First-principles data

At the r2SCAN+rVV10 level, a Cl atom (bonded to Cu of the surface) of reacted HCl (split into Cl (on Cu) and H (on O)) on bare Cu2O(111) (coverage 0.81 per nm²) (remark: another termination may be more stable; the surface is metastable, as it has a lower form; includes a rearrangement of the slab; other products may be lower) shows a bond length Cl-Cu (to the surface) of 2.10 Å and a height above the adsorbate-free surface's top heavy atom of 1.4 Å.